Calculated properties

LDA predicts that a 2D slab of ordered W0.5Mo0.5Te2 has a conduction band minimum below the vacuum level of 3.9 eV.
PBE0@PBE gives a 2D slab of Bi2Te2Se (isotropic in-plane strain of +1.6%) a conduction band minimum below the vacuum level of 4.4 eV.
SCAN gives a 2D slab of lead(II) iodide a conduction band minimum below the vacuum level of 3.7 eV.
r2SCAN+rVV10 gives a 2D slab of HgGeS2 (remark: doubtful) a conduction band minimum below the vacuum level of 5.8 eV.
PBEsol predicts that a 2D slab of gallium(II) selenide (isotropic in-plane strain of -1%) has a conduction band minimum below the vacuum level of 3.6 eV.
PBEsol predicts that a sheet of SnGeS2Se2 (+1% uniaxial strain along a shortest lattice vector) has a conduction band minimum below the vacuum level of 5.6 eV.
revPBE gives a 2D slab of ordered GaTe0.5Se0.5 (remark: doubtful) a conduction band minimum below the vacuum level of 4.2 eV.
PBEsol predicts that a 2D slab of PtSSe has a conduction band minimum below the vacuum level of 4.4 eV.
AM05 gives a 2D slab of ScInSe2Te (remark: doubtful) a conduction band minimum below the vacuum level of 4.7 eV.
PBE predicts that a 2D slab of molybdenum disulphide has a conduction band minimum below the vacuum level of 4.2 eV.
HSE06@PBE predicts that a 2D slab of In4AlGaTe6 (indium aluminum gallium telluride) (remark: doubtful) has a conduction band minimum below the vacuum level of 3.5 eV.
optB88-vdW predicts that a 2D slab of bismuth(III) telluride has a conduction band minimum below the vacuum level of 4.6 eV.
PBEsol gives a 2D slab of ordered InTe0.5Se0.5 (remark: doubtful) a conduction band minimum below the vacuum level of 4.2 eV.
PBEsol gives a 2D slab of cadmium(II) bromide (isotropic in-plane strain of +1.5%) a conduction band minimum below the vacuum level of 4.0 eV.
r2SCAN gives a 2D slab of WSSe a conduction band minimum below the vacuum level of 3.8 eV.
LDA predicts that a sheet of Sb4S3Se3 (remark: doubtful) has a conduction band minimum below the vacuum level of 4.6 eV.